Calculated properties

## Co3Ni2Pd2 [C2/m]
r²SCAN results
cell volume per atom: 12 Å³/atom

## MnAuGa [#187]
r²SCAN results
cell volume per atom: 17 Å³/atom

## ZrRhGa [#62]
r²SCAN results
cell volume per atom: 17 Å³/atom

## Na2MgPuCl8 [#10]
r2SCAN+rVV10 results
cell volume per atom: 25 Å³/atom